Simulation summary

[optPBE-vdW] In3Ga2PAs4 in Cm, (010) surface, 8.3 Å film: calculated smallest valence-to-conduction band gap at the same k-point = 1.001 eV
[HISS] potassium hexafluoronickelate (K2NiF6) in Fm-3m, (110) surface, 11.4 Å film: calculated smallest valence-to-conduction band gap at the same k-point = 5.330 eV
[DFT-HSE06] Pb4SnSSe4 in I4/m, (100) surface, 4.8 Å film: calculated smallest valence-to-conduction band gap at the same k-point = 0.857 eV
[DFT-HSE06] (010) PbSnS2 surface in Pmmn, 5.8 Å film: calculated smallest valence-to-conduction band gap at the same k-point = 1.950 eV
[DFT-r2SCAN] (11-20) KTlAu2Te2 surface in P-3m1, 11.6 Å film: calculated smallest valence-to-conduction band gap at the same k-point = 1.034 eV
[HSE12s] TlSbF6 in C2/m, (100) surface, 11.4 Å film: calculated smallest valence-to-conduction band gap at the same k-point = 5.456 eV
[WC] Cs2CdGeTe4 in I-42m, (100) surface, 4.5 Å film: calculated smallest valence-to-conduction band gap at the same k-point = 1.441 eV
[r2SCAN+D3(BJ)-ATM] (11-20) Y2LuScO6 surface in P-6m2, 3.6 Å film: calculated smallest valence-to-conduction band gap at the same k-point = 3.742 eV